an O vacancy with added H near the interface of SiO2 on GaN(1-100), 0.7 Å into the amorphous SiO2 from interface 1 by HSE06 (remark: one site in one model; not checked against measurements) → hydrogen binding energy relative to the interstitial 4.6 Å inside amorphous SiO$_{2}$, with the Fermi level at the middle of the GaN band gap (positive if bound) 0.24 eV, E$_{B}$ for H relative to H_i 4.6 Å into a-SiO$_{2}$ (E$_{F}$ at GaN CBM, E$_{B}$ > 0 bound) 0.24 eV